{"formula": "Ag3Li", "sg": "Pm-3m", "case": "lattice fixed to that of PtAg3", "xc": "hybrid DFT (HSE06)", "wavenumber of the lowest-lying optical phonon at the Brillouin zone centre (negative if imaginary) [cm⁻¹]": 104.0}